Computed values

Within DFT (PBEsol), Co migration along the Σ5 (310)[001] symmetric tilt grain boundary in fcc Rh (remark: the same calculation in r2SCAN missed its lab check) is found to have an energy of the substitutional Co above the most stable state of Co there of 0.00 eV, an energy of the pair of substitutional Co and a vacancy on Rh sites above the most stable state of Co there of 1.46 eV and an energy of the Co interstitial or interstitialcy above the most stable state of Co there of 0.52 eV. Within PBEsol ΔSCF on r2SCAN+rVV10 geometries, an N atom (in C8H25N4Sn; bonded to H, 2 C and Sn; donating an H bond to O) of reacted Sn(NMe2)4 (turned into C8H25N4Sn (with H from the slab, on Hf and O)) on hydroxylated monoclinic HfO2(001) surface (7.6 bridging OH/nm²) (surface coverage 0.95 nm⁻²) (remark: its lab check passed, but had no case like this; other products may be lower) is found to have a core-level N 1s binding energy (from the vacuum level of the adsorbate-free surface, calibrated to one measured line) of 404.91 eV. Within PW6B95-D3(BJ)//ωB97X-D3(BJ), the gas-phase protolysis WCl5F + HF → WCl4F2 + HCl (remark: the same calculation in ωB97M-V missed its lab check on activation energies) is found to have an activation enthalpy at 298 K (from separated reactants, singlet path) of 74.2 kJ/mol. Within HSE06 hybrid DFT, an O atom (bonded to 1 Si at 1.66 Å and 1 As at 1.80 Å with an angle of 115°; bonded to the added As; 1.0 Å into the amorphous Si3N4 from the interface) at a Si dangling bond (backed by two N and one O) with As in place of the Si (charge 0; 0.4 Å into the amorphous Si3N4 from the interface) in a stack of SiO2 on Si3N4 (remark: one small model of the interface) is found to have an intrinsic-atomic-orbital (IAO) charge of O (ground state) of -0.86 e. Within RPBE//r2SCAN+rVV10, the reaction GeH3C4H9(g) → GeH2C4H9* + H* (dissociative adsorption) at neighbouring atoms of two dimers in one row (bare Ge and bare Ge) on bare germanium (001) wafer surface, 2×1 reconstructed (in-plane supercell area 2.56 nm²) (remark: r2SCAN+rVV10 missed its lab check on barriers; a state with two lone dangling bonds may have a lower, spin-polarized form) is found to have an activation barrier (from the adsorbed state) of 0.69 eV, a transition-state energy (relative to the separated reactants) of 0.99 eV, a reverse barrier of 1.47 eV and an overall barrier (largest rise from any state to a later one) of 0.99 eV. A Zr atom (in C8H25N4Zr; bonded to 4 N, and to O of the surface) of reacted Zr(NMe2)4 (turned into C8H25N4Zr (with H from the slab, on O)) on β-Si3N4(0001) (6.0 OH/nm², 6.0 NH/nm²) (surface coverage 0.67 nm⁻²) was studied in r2SCAN ΔSCF on r2SCAN+rVV10 geometries (remark: its lab check passed, but had no case like this; the surface is metastable, as it has a lower form; its calibration, in a metal, may not carry over; other products may be lower; less sure for a transition metal in a compound), where its core-level Zr 3d5/2 binding energy (from the vacuum level of the adsorbate-free surface, calibrated to one measured line) equals 186.33 eV. Within r2SCAN+rVV10, surface-hydroxylated m-ZrO2(001) having 7.5 bridging hydroxyls (OH) per nm² and then taking up 7.5 HCl/nm² (1.07 nm² slab cell) (remark: a rebuilt layer, which a real surface needn't reach; from a provisional projection) is found to have a mean ICOHP of the intact back bonds to O before the modification (surface Zr bonded to 1 Cl of the added atoms) of -4.32 eV and a mean ICOHP of the intact back bonds to O after the modification (surface Zr bonded to 1 Cl of the added atoms) of -4.16 eV. Within r2SCAN+rVV10, the band of the symmetric Ru-O stretch of O bonded to three Ru (the lower in wavenumber of 2 such; one mode per cell) at the reacting site after the step RuO4 → RuO3* + O* on Ru(0001) (clean) (1.0 nm² per periodic cell) (remark: not checked against measurements; the product may have lower forms) is found to have an infrared intensity (per cell, field normal to the surface) of 1.6 km/mol. An ordered monolayer of the carboxylic acid C13H10O2 (R-COOH → RCOO* + ½ H2, R = biphenyl-4-yl) on bare Co(0001) (3.17 molecules per nm², 1 per cell) was studied in optB88-vdW on rev-vdW-DF2 geometries (remark: not checked against measurements; noisy by about 0.05 eV), where its work function of the uncoated surface equals 5.23 eV. Within DD-PBE0 on r2SCAN geometries, Rh_i in amorphous Ge2As3Se5 (net charge -1, Fermi energy at midgap, cell average over ground-state sites) (remark: not checked against measurements; a learned potential made the glass; the guest binds to a flaw of the glass in some cells; the glass settled further in some cells) is found to have a solution energy (against a free Rh atom) of -5.27 eV. A C atom (bonded to 3 H and Ga; one of 2 alike) of intact adsorbed GaMe2Cl on silanol-terminated SiO2 (α-cristobalite, (101) face) with 4.9 single ≡Si–OH sites per nm² (surface coverage 0.61 nm⁻²) was studied in HSE06 ΔSCF on r2SCAN+rVV10 geometries (remark: not checked against measurements), where its core-level C 1s binding-energy shift (relative to C bonded to 3 H and Ga in gaseous GaMe2Cl) equals -0.90 eV. A Ga atom (with a share of the trapped electrons; neighbours O at 1.87, 1.87 and 1.89 Å; nearest metal Ga at 2.64 Å; 1.59 Å from the defect) at an O vacancy (charge 0; the missing O was bonded to 1 In and 2 Ga; nearest metals Ga at 1.6 Å, Ga at 1.6 Å, In at 2.3 Å, Ga at 3.5 Å and Ga at 3.8 Å) in a-InGaZnO (In:Ga:Zn = 2:3:1) was studied in r2SCAN meta-GGA (remark: such values missed their lab check; a learned potential made the glass), where its quadrupole coupling C_Q of ⁷¹Ga equals -6.5 MHz and its field-gradient asymmetry η equals 0.44.